DFT results

Compound & Symmetry & System & Functional & Remark & e²qQ/h of ²⁷Al [MHz] & ∫(ρ↑ − ρ↓) dV over the atom's Voronoi cell [electrons] \\
\hline
alpha-alumina & R$\bar{3}$c, rhombohedral & Ge–O defect pair (Ge$_\text{Al}$–O$_\text{i}$), charge 0, spin 1/2, about C1 symmetry, nucleus: Al with 6 O at 1.82 to 2.13 Å, 1.85 Å from the atom with the most spin & r2SCAN on HSE06 geometries & this charge is never the stable one & -8.75 & -0.005 \\